Simulation summary

According to r²SCAN, YSc2Pd4In(10-10) in R-3m, no. 166 (6.7-Å-thick slab) has a mean distance to the nearest neighbour of 2.722 Å, a distance between the film's outermost nuclei of 5.698 Å and a shortest distance between two atoms of 2.601 Å.
According to PBEsol, a V_N^{×} center in MgBe2N2 in P-3m1, no. 164 (calculated in a cell of 45 atoms) has a net spin moment of the cell of 1 μB and a largest spin moment on one atom of 0.063 μB.
At the r²SCAN level, Zr3RuZn2(10-10) in P-3m1, no. 164 (15.9-Å-thick slab) shows a work function of 3.75 eV.
According to BEEF-vdW, HfFeGe(001) in I4/mmm, no. 139 (6.6-Å-thick slab) (remark: doubtful: it includes the strain energy of another functional's geometry) has a surface energy of 1.77 J/m².
At the r²SCAN level, a Ti_Sc center in Mg2ScTaO6 in R3, no. 146 (sublattice concentration 1/4) shows a net spin moment of the cell of 1 μB and a largest spin moment on one atom of 0.704 μB.
At the LDA level, Ag5Cu2Au in Pmm2, no. 25 shows a density of states within about 0.4 eV of the Fermi level of 0.272 states/eV per atom.
At the r²SCAN level, a neutral Cd vacancy (site 1 of 2) in Cd3ZnS4 in Amm2 (32-atom cell) (remark: doubtful: the moment doesn't fit the electron count, so bands are partly filled on this k-mesh) shows a net spin moment of the cell of 1.846 μB and a largest spin moment on one atom of 0.284 μB.
At the r²SCAN+rVV10 level, a Ga_Mo center in MoVSe2Te2 in P3m1, no. 156 (sublattice concentration 1/4) (remark: doubtful) shows a lattice constant a of 3.509 Å, a lattice constant c of 13.55 Å, a mean distance from the doped site to its 6 nearest neighbours of 2.749 Å and a change in volume per atom of 3.988 %.
At the PET-OMAD-S+D3(BJ) (machine-learned potential) level, a Pb_Sb center in In3SbTe6 in P21/m, no. 11 (sublattice concentration 1/4) shows a substitution energy of -0.33 eV.
At the LDA level, a Pt_Sn center in stannite Cu2HgSnSe4 in I-42m, no. 121 (sublattice concentration 1/4) (remark: doubtful: it includes the strain energy of another functional's geometry) shows a substitution energy of 1.97 eV.
According to BEEF-vdW, VNi4Ga in P-1, no. 2 has a density of states within about 0.4 eV of the Fermi level of 0.920 states/eV per atom.
According to r²SCAN, NbWOs6 in P-3m1, no. 164 has a calculated band gap of 0.00 eV.